[HSE12s] tetragonal Pb4CdSe5 [No. 139]: electron effective mass = 0.21 m_0